{"formula": "Fe3InO6", "sg": "Ia-3", "xc": "r²SCAN+U", "net magnetization [μ_B/atom]": 0.00}